Calculated properties

| Formula | Symmetry | Theory | Cohesive energy including spin-orbit coupling [eV per atom] |
|---|---|---|---|
| rhombohedral HfY3Na3S8 | R-3m | r²SCAN | 5.07 |
| orthorhombic Ta2MgS4 | Imm2 | r²SCAN | 5.39 |
| monoclinic Li3TaO4 (lithium orthotantalate) | C2/m | r²SCAN | 5.60 |
| Rb3TaO4 | Pnma | r²SCAN | 5.06 |
| cubic WV4Hf | F-43m | r²SCAN | 5.39 |
| monoclinic C6H16Cl4N4Pt | P21/c | r²SCAN+rVV10 | 4.02 |
| C6H14Cl2N2O2Pt | Pc | r²SCAN+rVV10 | 4.04 |
| monoclinic HfCl2F2 | P2/c | r²SCAN+rVV10 | 5.18 |